Computed values

Task: estimate the transition-state theory on r2SCAN+rVV10 (no better than guessing on published processes) result for the initial uptake of MoCl5 after the inhibitor pyridine (100 Pa; a layer with a one-molecule gap in each cell wherever it stays) on pristine Mo(110) compared to a-SiO2 with a surface OH density of 4.1 per nm² (10 Pa precursor partial pressure) (remark: this method missed its lab check on sticking probabilities; first steps on ideal surfaces, not a film's selectivity; one patch of a glass that a learned potential made; the slab has a lower form; this approach missed its lab check on selectivity; uptake on Mo(110) may be too high; uptake on SiO2 may be too low).
Answer: log10 of the uptake rate on Mo(110) over that on SiO2 (250 °C) 1.0, log10 of the uptake rate on Mo(110) over that on SiO2 (400 °C) 1.8 and log10 of the uptake rate on Mo(110) over that on SiO2 (550 °C) 2.2